Compound & Symmetry & System & Method & Remark & Result \\
\hline
Al5P2AsSb2 & R3m & - & r2SCAN+SOC & - & electron effective mass 0.35 electron masses \\
In4GaP4Sb & Imm2 & at 4.5 GPa & PET-MAD-S 1.6 (machine-learned potential) & without LO-TO splitting & highest zone-center phonon 360 cm⁻¹ \\
Sn2GeSi5 & P3m1 & -0.8% biaxial strain in the (0001) plane & GFN1-xTB (tight binding) & - & volume 24.5 Å³ per atom \\
Cd5HgTe6 & P31m, trigonal & - & r2SCAN & - & density 5.987 g/cm³; mean distance to the nearest neighbour 2.839 Å; lattice constant a 8.024 Å; lattice constant c 7.601 Å; mean distance from the Te site to its 4 nearest neighbours 2.841 Å \\